| Formula | Symmetry | Case | Functional | Remark | Energy of formation [eV] |
|---|---|---|---|---|---|
| Ta2W2S3Se5 | P3m1 | neutral Se on the W site (site 1 of 2), 48 atoms per supercell, pure elements as reference | hybrid DFT (HSE06) | doubtful: it includes the strain energy of another functional's geometry | 5.43 |
| Sn5SiGe6 | P1 | neutral Sn vacancy (next to 1 Ge and 3 Sn), 24-atom cell, from the pure elements | DFT (LDA) | doubtful: it includes the strain energy of another functional's geometry | 1.61 |
| AgSO4 | P-1 | neutral vacancy on the O sublattice (site 4 of 4), 36 atoms per supercell, pure elements as reference | DFT (r2SCAN) | - | 1.76 |
| Ti3Si2 | P4/mbm | neutral O interstitial, 30-atom simulation cell, Ti-rich chemical potentials | DFT (r2SCAN) | - | -4.40 |
| LaFeAl2O6 | R3 | neutral vacancy on the Al sublattice (site 1 of 2), 40 atoms per supercell, pure elements as reference | DFT (r2SCAN) | not the ground state; doubtful | 9.87 |
| Ba3Hf2VO9 | P-3m1 | neutral vanadium self-interstitial, 30 atoms per supercell, pure elements as reference | DFT (LDA) | doubtful: it includes the strain energy of another functional's geometry | 3.83 |
| CsCuSe4 | P212121 | neutral Cu self-interstitial, 48 atoms per supercell, pure elements as reference | hybrid DFT (HSE06) | doubtful: it includes the strain energy of another functional's geometry | 1.00 |
| RhCo2 | Fd-3m | neutral Co vacancy, 24-atom cell, Co-rich | MACE-MPA-0 (machine-learned potential) | - | 0.82 |
| TaPt9Ga2 | P4/mmm | neutral vacancy on the Pt sublattice (site 1 of 4), 24 atoms per supercell, pure elements as reference | DFT (r2SCAN) | - | 1.79 |
| MgCoZn11 | P-1 | neutral vacancy on the Zn sublattice (next to 1 Co, 2 Mg and 9 Zn), 26 atoms per supercell, pure elements as reference | DFT (r2SCAN) | - | 0.47 |
| HfTaNbC3 | P3m1 | neutral vacancy on the Ta sublattice (site 1 of 2), 48 atoms per supercell, pure elements as reference | hybrid DFT (HSE06) | doubtful: it includes the strain energy of another functional's geometry | 6.26 |
| KNaTeBr6 | P312 | neutral vacancy on the Br sublattice, 27 atoms per supercell, pure elements as reference | hybrid DFT (HSE06) | doubtful: it includes the strain energy of another functional's geometry | 1.39 |
| TaNb3C2 | Pmn21 | neutral vacancy on the C sublattice (next to 4 Nb and 2 Ta), 24 atoms per supercell, pure elements as reference | hybrid DFT (HSE06) | doubtful: it includes the strain energy of another functional's geometry | 3.57 |
| In5AlP4Sb2 | Pmm2 | neutral Al on the Sb site, 24 atoms per supercell, pure elements as reference | hybrid DFT (HSE06) | doubtful: it includes the strain energy of another functional's geometry | 2.29 |
| Hf4Nb2C3N3 | P2/m | neutral vacancy on the Hf sublattice (site 1 of 2), 24 atoms per supercell, pure elements as reference | DFT (r2SCAN) | - | 4.91 |
| CuH3NCl | I213 | neutral vacancy on the Cl sublattice, 48 atoms per supercell, pure elements as reference | DFT (r2SCAN) | - | 4.13 |
| TiBr2 | C2/m | neutral vacancy on the Br sublattice (site 2 of 2), 36-atom simulation cell, Ti-rich chemical potentials | rVV10 | - | 1.45 |
| MoNiCu | P-6m2 | neutral Ni vacancy, 36-atom cell, from the pure elements | DFT (r2SCAN) | - | 2.19 |
| BeZnTe2 | P-4m2 | neutral vacancy on the Zn sublattice, 32 atoms per supercell, pure elements as reference | PBEsol+D3(BJ) | doubtful: it includes the strain energy of another functional's geometry | 2.41 |
| scheelite-type YVO4 | - | neutral vacancy on the Y sublattice, 24 atoms per supercell, pure elements as reference | DFT (r2SCAN) | - | 15.77 |
| Y4Se5Te | C2/m | neutral Te on the Se site (site 2 of 3), 30 atoms per supercell, pure elements as reference | DFT (PBEsol) | - | 0.76 |
| Pd2SbTe3 | P-3 | neutral Te on the Pd site (next to 2 Sb and 4 Te), 36 atoms per supercell, pure elements as reference | PET-OMat-S (machine-learned potential) | - | 1.33 |
| L21 NbCo2Al | - | neutral vacancy on the Al sublattice, 32 atoms per supercell, pure elements as reference | DFT (r2SCAN) | - | 4.44 |
| NbMo11Al4 | Amm2 | neutral Nb on the Mo site (site 1 of 6), 32 atoms per supercell, pure elements as reference | rev-vdW-DF2 | doubtful: it includes the strain energy of another functional's geometry | -0.04 |
| RuZnSn4 | I4/mcm | neutral Sn on the Zn site, 24 atoms per supercell, pure elements as reference | hybrid DFT (HSE06) | doubtful: it includes the strain energy of another functional's geometry | 1.77 |
| Cs2K2HgAs2 | R-3m | neutral Hg on the As site, 28 atoms per supercell, pure elements as reference | PET-OMat-S+D3(BJ) (machine-learned potential) | - | 1.43 |
| SnPt4Se10 | P-3m1 | neutral Se on the Pt site (site 2 of 2), 45 atoms per supercell, pure elements as reference | rev-vdW-DF2 | doubtful: it includes the strain energy of another functional's geometry | 1.44 |
| TaNb3N4 | Amm2 | neutral Ta-on-Nb antisite (site 2 of 3), 24-atom cell, from the pure elements | DFT (r2SCAN) | - | -0.01 |
| La3Pt2 | R-3 | neutral vacancy on the La sublattice (5-fold site), 30-atom simulation cell, La-rich chemical potentials | DFT (PBEsol) | doubtful: a label or description may not fit the structure that was computed | 0.99 |
| Cu14ZnGe | Amm2 | neutral vacancy on the Cu sublattice (site 3 of 7), 48 atoms per supercell, pure elements as reference | DFT (r2SCAN) | - | 1.05 |
| YHSe2 | - | neutral vacancy on the Se sublattice (4-fold site) in a sheet, 32 atoms per supercell, pure elements as reference | DFT (PBEsol) | - | 4.30 |
| PtVMoSe6 | - | neutral vacancy on the Se sublattice (next to 2 Mo and 1 V) in a sheet, 27 atoms per supercell, pure elements as reference | MS-PBEl | doubtful: it includes the strain energy of another functional's geometry | 2.34 |